Calculated properties

At the r2SCAN+rVV10 level, K4CaI6 [R-3c, #167] shows a formation energy from the elements of -1.73 eV per atom.

At the DFT-r2SCAN level, CdZnSiTe2Se2 [C2, #5] shows a formation energy from the elements of -0.50 eV per atom.